Calculated properties

1. Ga₂AlAs₃ (P6₃mc, #186): DFT-r2SCAN volume 22.8 Å3/atom
2. Ga5Sb3Se3 (Pmm2): DFT-PBEsol compression modulus 34 GPa
3. MoTe₃S₈ (R-3m, #166): vdW-DF-cx calculated energy gap 0.00 eV
4. SrRu₂S₄O₂ (C2, #5), -1% (001) biaxial strain: DFT-r2SCAN near-Fermi-level density of states (DOS, window half-width ≈ 0.2 eV) 0.508 states/eV per atom, energy difference ΔE with respect to the unstrained lattice 2.049 meV per atom, average in-plane stress (tensile positive) -1.684 GPa
5. LiAlSe₂ (P-3m1, #164): PET-MAD-S 1.6 (machine-learned potential) lowest optical phonon frequency at Γ (imaginary shown as negative) 130.9 cm⁻¹, κl,avg (300 K) 2.730 W m⁻¹ K⁻¹, lattice thermal conductivity perpendicular to the c axis at 300 K 3.388 W m⁻¹ K⁻¹, phonon thermal conductivity along the c-axis at 300 K 1.415 W m⁻¹ K⁻¹, direction-averaged lattice contribution to the thermal conductivity at 300 K with every element isotopically pure 2.766 W m⁻¹ K⁻¹
6. Y₂Ga₂AlAs₅ (R3m, #160): DFT-PBEsol (remark: without LO-TO splitting) top zone-centre optical mode 348 cm⁻¹
7. AuGeAs₂ (C2/m, #12), +3% (100) biaxial strain: TM volume 20.5 Å3/atom
8. K₂TlGaSe₆ (Cm, #8): MS1 volume 30.7 Å3/atom
9. TaRhCo (P6₃/mmc, #194), +3% (0001) biaxial strain: DFT-r2SCAN near-Fermi-level density of states (DOS, window half-width ≈ 0.2 eV) 0.969 states/eV per atom, energy difference ΔE with respect to the unstrained lattice 40.38 meV per atom, average in-plane stress (tensile positive) 14.99 GPa
10. BaLaPd₂P₂ (P-3m1, #164), external pressure of 1.5 GPa: optB86b-vdW volume 22.0 Å3/atom
11. Nb₃Cu₂ (I4/mmm, #139): HSEsol calculated energy gap 0.00 eV
12. K₂CdGeTe₄ (I-4, #82): DFT (LDA) calculated smallest direct gap 1.105 eV
13. Rb2InBiCl6 (R3): DFT-PBEsol total (electronic + ionic) dielectric constant 15.6
14. NaLi₂As (Fm-3m, #225): HSE12 calculated energy gap 1.99 eV
15. HfTi2SiC4 (P3m1), +1.6% biaxial strain in the (0001) plane: DFT-PBEsol lowest optical phonon frequency at Γ (imaginary shown as negative) 83.89 cm⁻¹
16. Zr₃TiN₂ (Amm2, #38): WC (remark: doubtful: it includes the strain energy of another functional's geometry) formation enthalpy -1.38 eV/atom